[r²SCAN+rVV10] Si3N4 (amorphous, surface NH2: 4.3 nm⁻², surface NH: 4.3 nm⁻²), etch step (*N)2(*NH)SiF + HF(g) → (*N)2SiF2 + *NH2 (HF breaking the Si-N back bond (to *NH)), at the silicon atom that originally has one 1.61 Å Si-F bond and 1.70, 1.78 and 1.82 Å Si-N bonds, losing the 1.70 Å bond, 1.16 nm² per cell (remark: one patch of a glass that a learned potential made; one site of one small amorphous model; the surface is metastable, as it has a lower form): calculated thin-slab energy gap before the reaction step, taking surface states into account = 3.86 eV
[HSE06-D3(BJ)//r²SCAN+rVV10] hydrogen-passivated Si0.5Ge0.5(100)-2×1 surface with a single H bonded to every dimer atom, etch step (*Si)2SiF2 + HF(g) → (*Si)SiF3 + *SiH (HF breaking the Si-Si back bond; once the site has reacted with 1 HF), silicon atom with starting bonds of 1.60 and 1.61 Å to fluorine and 2.34 and 2.35 Å to silicon, losing the 2.35 Å bond, 1.22 nm² simulation cell (remark: its k-points omit Γ, so the gap may be too wide; one random arrangement of the alloy): calculated thin-slab energy gap before the reaction step, taking surface states into account = 2.11 eV, vacuum-aligned HOMO level of the starting slab = -5.45 eV, slab conduction band minimum (CBM) including surface states, relative to vacuum, before reaction = -3.34 eV, calculated E_gap (thin slab, incl. surface states, TS) = 1.99 eV, calculated band gap of the thin slab with adsorbed products, including surface states = 2.21 eV
[HSE06-D3(BJ)//r²SCAN+rVV10] a-SiO2 with 4.1 Si-CH3 groups/nm², etch step (*O)3Si(CH3) + HF(g) + H2O(g) → (*O)2SiF(CH3) + *OH + H2O(g) (HF breaking the Si-O back bond, with H2O as the proton's relay), initial coordination shell of the reacting Si: 3 O at 1.61, 1.64 and 1.66 Å plus 1 C at 1.84 Å, scissile bond 1.66 Å, supercell area 1.45 nm² (remark: one patch of a glass that a learned potential made; one site of one small amorphous model): calculated thin-slab energy gap before the reaction step, taking surface states into account = 6.96 eV, vacuum-aligned HOMO level of the starting slab = -7.94 eV, slab conduction band minimum (CBM) including surface states, relative to vacuum, before reaction = -0.98 eV, calculated E_gap (thin slab, incl. surface states, TS) = 6.60 eV
[HSE06-D3(BJ)//r²SCAN+rVV10] (2×1) Si(100) with one fluorine atom chemisorbed on each atom of the surface dimers, etch step (*O)2(*SiF)SiF + HF(g) → (*O)2SiF2 + *SiHF (HF breaking the Si-Si dimer bond; O inserted in two of its back bonds), 1.18 nm² supercell (remark: its k-points omit Γ, so the gap may be too wide): calculated thin-slab energy gap before the reaction step, taking surface states into account = 2.03 eV, vacuum-aligned HOMO level of the starting slab = -7.16 eV, slab conduction band minimum (CBM) including surface states, relative to vacuum, before reaction = -5.14 eV, calculated E_gap (thin slab, incl. surface states, TS) = 2.09 eV, calculated band gap of the thin slab with adsorbed products, including surface states = 2.06 eV